Simulation summary

Q: What does DFT-PBEsol give for Al substituting for Si in chalcopyrite MgSiN2 (space group I-42d) (12.5% Al)?
A: The lattice parameter a is 4.616 Å, the length of lattice vector c is 8.087 Å, the avg. dopant–NN distance (4 neighbors) is 1.873 Å and the relative change in volume per atom is 1.494 %.

Task: estimate the SCAN result for a S dopant on a P site in Pb2RbPBr2 (space group P-6m2) (1-in-4 replacement) (remark: doubtful).
Answer: total magnetization of the cell 0.213 μB and largest atomic spin magnetic moment 0.019 μB

Task: estimate the DFT-PBE result for a neutral In-site vacancy (10-fold site) in BiIn5 (space group R-3m) (bismuth-rich, 24 atoms/cell).
Answer: formation energy E_f 0.53 eV

Task: estimate the DFT (LDA) result for the (100) facet of NiCoFe (space group C2/m) (thickness t = 17.8 Å).
Answer: mean nearest-neighbor separation 2.390 Å, film thickness measured between the outermost atomic centers 15.85 Å and separation of the closest pair of atoms 2.355 Å

Task: estimate the DFT (LDA) result for Zn2SO (space group P-4m2).
Answer: highest Γ-point phonon frequency of the simulation cell 457.2 1/cm

Task: estimate the TPSS result for Cd substituting for Mg in MgPd5P (space group P4/mmm) (1 in 4).
Answer: electronic DOS in a window of about ±0.4 eV centered on the Fermi energy 0.334 states/eV per atom

Task: estimate the PBEsol+D3 result for a neutral As-site vacancy in Al4PAsSb2 (space group R3m) (simulation box of 32 atoms) (remark: doubtful).
Answer: total magnetization of the cell 0.000 μB and largest atomic spin magnetic moment 0.000 μB

Q: What does PET-OMat-S (machine-learned potential) give for a Ta dopant on a Ti site in H-phase AlTi2C (1-in-16 replacement)?
A: The ΔE_sub is 0.15 eV.

Task: estimate the DFT-PBEsol result for the (110) facet of TeSe (space group P4/mmm) (thickness t = 17.2 Å).
Answer: mean nearest-neighbor separation 2.821 Å, film thickness measured between the outermost atomic centers 14.52 Å and separation of the closest pair of atoms 2.753 Å

Q: What does DFT-PBE give for the (100) facet of ZrGeTe (space group P4/nmm) (thickness t = 9.6 Å)?
A: The mean nearest-neighbor separation is 2.846 Å, the film thickness measured between the outermost atomic centers is 8.120 Å and the separation of the closest pair of atoms is 2.707 Å.

Task: estimate the DFT-PBE result for the (11-20) surface of L11 CoPt (space group R-3m) (6.8 Å film).
Answer: net magnetic moment μ 1.17 μ_B/atom

Q: What does DFT-PBE give for Cu substituting for Pt in K2PtS2 (space group C2/m) (1 in 7) (remark: doubtful: it includes the strain energy of another functional's geometry)?
A: The ΔE_sub is 1.06 eV.

Task: estimate the optB88-vdW result for Si4Ge3C (space group P-43m).
Answer: heat of formation 0.22 eV/atom

Q: What does DFT (r2SCAN) give for GeSi3 (space group C2/m)?
A: The lattice parameter a is 12.88 Å, the unit-cell parameter b is 3.885 Å, the length of lattice vector c is 6.723 Å, the ρ is 3.146 g/cm3, the mean nearest-neighbor separation is 2.362 Å and the β (conventional cell) is 100.0 degrees.

Task: estimate the DFT-PBEsol result for the (11-20) surface of CSi3 (space group R3m) (5.0 Å film).
Answer: mean nearest-neighbor separation 1.982 Å, film thickness measured between the outermost atomic centers 4.497 Å and separation of the closest pair of atoms 1.811 Å

Task: estimate the DFT-PBE result for ZrAs2S6 (space group P4_2/m).
Answer: me* 0.73 m_0